DFT results

Mg2RhPd (Fm-3m) by r2SCAN -> D_calc 7.10 g/cm3, formation energy ΔE_cp relative to the most competing phases -5 meV/atom, cohesive energy per atom 3.87 eV per atom, DOS at E_F 0.25 per eV per atom
Rb2Ti6O13 (C2/m) by HSE06 -> net magnetization 0.00 μ_B/atom